DFT results

- Cu2Al3 (P-3m1), -1% uniaxial strain along [11-20]: HSE06 volume 14.7 Å³/atom